DFT results

r2SCAN predicts that monoclinic Ga3BN3P in Cm (at 9 GPa) has a lattice constant a of 11.74 Å, a lattice constant b of 3.138 Å, a lattice constant c of 5.512 Å, a density of 5.402 g/cm³ and a mean distance to the nearest neighbour of 1.806 Å.
HSE06 predicts that rhombohedral PbIn2SnO6 in R-3 (at 1.5 GPa) has a lattice constant a of 5.534 Å, a lattice constant c of 17.59 Å, a density of 6.955 g/cm³, a mean distance to the nearest neighbour of 2.140 Å, a shortest distance from Pb to its first shell of neighbours of 2.565 Å and a longest distance from Pb to its first shell of neighbours of 2.565 Å.
HSE06 gives tetragonal MgZn4STe4 in I-4m2 (+1.5% uniaxial strain along [110]) a lattice constant a of 4.305 Å, a lattice constant c of 30.17 Å, a density of 4.920 g/cm³, a mean distance to the nearest neighbour of 2.602 Å, a shortest distance from Zn to its first shell of neighbours of 2.455 Å and a longest distance from Zn to its first shell of neighbours of 2.653 Å.
PBEsol predicts that monoclinic Mn3FeB3C in Pm has a lattice constant a of 3.996 Å, a lattice constant b of 2.885 Å, a lattice constant c of 5.437 Å, a density of 7.024 g/cm³, a mean distance to the nearest neighbour of 1.929 Å and a β of the conventional cell of 90.79 °.